Computed values

At the r2SCAN meta-GGA level, BeHgMg2Se4 (#160) (remark: doubtful) shows an average high-frequency dielectric constant of 5.715 and a n_avg (long-wavelength limit, mean over directions) of 2.391.

At the AK13 level, Rb2SrCdCl6 (Fm-3m) (on the lattice of Cs2SrCdCl6) shows an average high-frequency dielectric constant of 2.283, a n_avg (long-wavelength limit, mean over directions) of 1.511 and a birefringence n_∥ − n_⊥ relative to the optic axis of 0.000.

According to DFT (PBEsol), RbKCl2F2 (#63) has an average high-frequency dielectric constant of 2.655 and a n_avg (long-wavelength limit, mean over directions) of 1.629.

At the DFT (PBEsol) level, Tl2ZrF6 (#164) shows an average high-frequency dielectric constant of 3.074, a n_avg (long-wavelength limit, mean over directions) of 1.753 and a birefringence n_∥ − n_⊥ relative to the optic axis of -0.039.

At the DFT (PBEsol) level, YAgSSe (Cmm2) (+0.75% uniaxial strain along [010]) (remark: doubtful) shows an average high-frequency dielectric constant of 9.082 and a n_avg (long-wavelength limit, mean over directions) of 3.014.

According to DFT (PBEsol), LiCd2InTe4 (I-42m) (remark: doubtful) has an average high-frequency dielectric constant of 8.015 and a n_avg (long-wavelength limit, mean over directions) of 2.831.

At the LDA+U level, HfTiSnO6 (#149) shows an average high-frequency dielectric constant of 5.380, a n_avg (long-wavelength limit, mean over directions) of 2.319 and a birefringence n_∥ − n_⊥ relative to the optic axis of -0.216.

According to DFT (PBEsol), PbSi5C6 (#25) (remark: doubtful) has an average high-frequency dielectric constant of 8.337, an average lattice thermal conductivity at 300 K of 115.1 W/(m K), a directionally averaged lattice thermal conductivity at 300 K without isotope scattering of 124.1 W/(m K) and a n_avg (long-wavelength limit, mean over directions) of 2.887.

According to DFT (PBEsol), Na2AlGaTe4 (I-42m) (remark: doubtful) has an average high-frequency dielectric constant of 9.117 and a n_avg (long-wavelength limit, mean over directions) of 3.019.

At the DFT (PBEsol) level, Ca5P8 (C2/m) (remark: doubtful) shows an average high-frequency dielectric constant of 10.13 and a n_avg (long-wavelength limit, mean over directions) of 3.183.

At the r2SCAN meta-GGA level, Al3InSnO8 (#8) shows an average high-frequency dielectric constant of 3.227 and a n_avg (long-wavelength limit, mean over directions) of 1.796.

At the r2SCAN meta-GGA level, alpha-AgAlO2 shows an average high-frequency dielectric constant of 5.311 and a n_avg (long-wavelength limit, mean over directions) of 2.304.

At the DFT (PBEsol) level, Li2Mg2AsP (#115) (1/1 SL) shows an average high-frequency dielectric constant of 7.453, an average lattice thermal conductivity at 300 K of 6.883 W/(m K), a lattice contribution to the thermal conductivity normal to the c axis at 300 K of 7.204 W/(m K), a lattice thermal conductivity in the c direction at 300 K of 6.240 W/(m K), a directionally averaged lattice thermal conductivity at 300 K without isotope scattering of 7.002 W/(m K) and a n_avg (long-wavelength limit, mean over directions) of 2.730.

According to r2SCAN+D4, Ga2SeTe2 (Cm) has an average high-frequency dielectric constant of 8.179 and a n_avg (long-wavelength limit, mean over directions) of 2.860.

According to r2SCAN meta-GGA, SrAgO2 (#12) (uniaxially strained by +2.4% along [001], zero transverse strain) (remark: doubtful) has an average high-frequency dielectric constant of 8.968 and a n_avg (long-wavelength limit, mean over directions) of 2.995.

At the DFT-LDA level, KNbO3 (#38) (-0.8% isotropic strain within the (010) plane) shows an average high-frequency dielectric constant of 5.392 and a n_avg (long-wavelength limit, mean over directions) of 2.322. When unstrained KNbO3 (Amm2) is measured, the electronic permittivity is 4.69 and the refractive index is 2.21 (single crystal).

At the DFT (PBEsol) level, Ba2TiOS3 (#71) (remark: doubtful) shows an average high-frequency dielectric constant of 8.590 and a n_avg (long-wavelength limit, mean over directions) of 2.931.

According to DFT (PBEsol), Be3CdS2Se2 (R3m) (remark: doubtful) has an average high-frequency dielectric constant of 6.322 and a n_avg (long-wavelength limit, mean over directions) of 2.514.

At the r2SCAN meta-GGA level, K2Tl2SeS3 (#42) shows an average high-frequency dielectric constant of 5.731 and a n_avg (long-wavelength limit, mean over directions) of 2.394.

At the r2SCAN+D3(BJ)-ATM level, Rb6OTe2 (#225) shows an average high-frequency dielectric constant of 3.885, a n_avg (long-wavelength limit, mean over directions) of 1.971 and a birefringence n_∥ − n_⊥ relative to the optic axis of 0.000.

At the r2SCAN meta-GGA level, SrSi2 (#62) (remark: doubtful) shows an average high-frequency dielectric constant of 11.66 and a n_avg (long-wavelength limit, mean over directions) of 3.415.

According to DFT-LDA, Zn3AsClI2 (#6) (remark: doubtful) has an average high-frequency dielectric constant of 6.112 and a n_avg (long-wavelength limit, mean over directions) of 2.472.

According to r2SCAN meta-GGA, CsRb3Au2Bi2 (Pm) (remark: doubtful) has an average high-frequency dielectric constant of 7.266 and a n_avg (long-wavelength limit, mean over directions) of 2.696.

According to DFT-LDA, Cs2NaIrCl6 (#225) (remark: doubtful) has an average high-frequency dielectric constant of 3.362 and a n_avg (long-wavelength limit, mean over directions) of 1.833.

According to AK13, Y2BiSbS6 (#6) has an average high-frequency dielectric constant of 7.588 and a n_avg (long-wavelength limit, mean over directions) of 2.755.

At the DFT-LDA level, Y2CN2O2 (#164) shows an average high-frequency dielectric constant of 4.102, a n_avg (long-wavelength limit, mean over directions) of 2.025 and a birefringence n_∥ − n_⊥ relative to the optic axis of 0.310.

At the r2SCAN meta-GGA level, scheelite SrWO4 shows an average high-frequency dielectric constant of 3.344, a n_avg (long-wavelength limit, mean over directions) of 1.829 and a birefringence n_∥ − n_⊥ relative to the optic axis of 0.009. In experiments on SrWO4 (I41/a), the refractive index is 1.8719 (at 589 nm, along c).

According to DFT-LDA, K3ClBr2 (#164) (P = 0.5 GPa) has an average high-frequency dielectric constant of 2.587, a n_avg (long-wavelength limit, mean over directions) of 1.609 and a birefringence n_∥ − n_⊥ relative to the optic axis of -0.002.

At the DFT (PBEsol) level, CdZn2TeSe2 (#8) (remark: doubtful) shows an average high-frequency dielectric constant of 8.248 and a n_avg (long-wavelength limit, mean over directions) of 2.872.

At the DFT (PBEsol) level, K3RbCl4F4 (#38) shows an average high-frequency dielectric constant of 2.648 and a n_avg (long-wavelength limit, mean over directions) of 1.627.

According to r2SCAN+D3(BJ), MgHfO3 (#148) has an average high-frequency dielectric constant of 3.709, a n_avg (long-wavelength limit, mean over directions) of 1.926 and a birefringence n_∥ − n_⊥ relative to the optic axis of -0.136.

According to N12, La2YCu3O6 (#12) has an average high-frequency dielectric constant of 4.604 and a n_avg (long-wavelength limit, mean over directions) of 2.146.